ordered W0.25Mo0.75N [P-3m1] by PBE => electronic density of states near the Fermi level (within about 0.4 eV) 0.396 states/eV per atom
HfZr2TiO8 [P2], under +0.75% shear between [010] and [001] by GLLB-SC => average electron effective mass 1.25 m_0
ordered CdS0.5Se0.5 [R3m] by r2SCAN => elastic tensor component C33 89.58 GPa, elastic tensor component C44 13.87 GPa, ν_VRH 0.368, vL (polycrystal) 3.884 km s⁻¹, transverse wave speed cT in a polycrystalline solid 1.775 km s⁻¹, θD from the mean sound velocity 198.5 K
IrWO5 [Amm2] by r2SCAN => electronic density of states near the Fermi level (within about 0.2 eV) 0.231 states/eV per atom
Ga3ScO6 [R3] by GFN1-xTB (tight binding) => bulk modulus B 127 GPa
Ga4Al2P5As [Pmm2] by GFN1-xTB (tight binding) => lowest optical-branch frequency at the BZ center (negative for an imaginary mode) 55.31 1/cm
ordered GaTe0.5Se0.5 [P6_3mc] by r²SCAN+D3(BJ) => mass per unit volume 5.233 g cm⁻³, mean nearest-neighbour (NN) spacing 2.495 Å, cell length a 3.919 Å, c 16.51 Å, average Ga-site bond length (4 nearest neighbors) 2.530 Å
PbRu2SnO6 [P4/mmm] by MACE-MPA-0 (machine-learned potential) => E_f -1.01 eV per atom
ordered In0.5Al0.5N [R3m], uniaxial strain ε = +1.6% along [0001] by PBE0 => computed smallest valence-to-conduction band gap at the same k-point 2.029 eV [measured: In0.5Al0.5N (alloy, wurtzite, P63mc): optical gap 2.56 eV (film, sputtered on sapphire, degenerate n-type 10^20-10^21 cm-3, Burstein-Moss shifted)]
K3LiCr2O8 [P-3m1] by PBE => lowest optical-branch frequency at the BZ center (negative for an imaginary mode) 26.24 1/cm
ZnCdSn2O6 [Cm], uniaxial strain ε = -2.25% along [001] by PBE => volume per atom 13.9 Å3/atom
Sc2InAl3Cu3O12 [Cm] by SevenNet-0 (machine-learned potential) => lowest optical-branch frequency at the BZ center (negative for an imaginary mode) 53.56 1/cm
ordered InTe0.5Se0.5 [P4/mmm] by PBEsol => E_f -0.15 eV per atom
Ca2OsO4 [Cmce] by PBEsol (remark: doubtful) => E_f -2.16 eV per atom
HfZrV2Si4 [Pm] by PBEsol => E_f -0.68 eV per atom
ordered Ta0.25Nb0.75N [Pmm2] by PBEsol => volume per atom 10.6 Å3/atom
GaVS2Se2 [Pm] by PBE+D3(BJ) => E_f -0.56 eV per atom
ordered Cd0.125Zn0.875O [Amm2], lattice fixed to that of MgZn7O8 by AM05 => reciprocal of the direction-averaged inverse hole effective mass 0.373 m_0
MoCrSi2 [P21] by RPBE => E_f -0.26 eV per atom
corundum-type In2O3 [R-3c], under +3% shear between [1-100] and [0001] by HSE06@PBE => computed energy gap 2.66 eV [measured: unstrained In2O3 (corundum (α), R-3c): optical gap 3.7 eV]
Sn4SeTe7 [P3m1] by LDA => electronic density of states near the Fermi level (within about 0.4 eV) 0.513 states/eV per atom
ordered In0.75Al0.25N [Pm] by PBEsol => reciprocal of the direction-averaged inverse hole effective mass 0.166 m_0
Sr3Nb2S7 [C2/m], at 1 GPa by r2SCAN => electronic density of states near the Fermi level (within about 0.4 eV) 0.263 states/eV per atom
CdSn3S2Se2 [R-3m], +1% biaxial strain in (0001), no Poisson relaxation by LDA => mean nearest-neighbour (NN) spacing 2.850 Å, shortest bond length from Sn to its first coordination sphere 2.867 Å, d_max from Sn to its first coordination shell 2.944 Å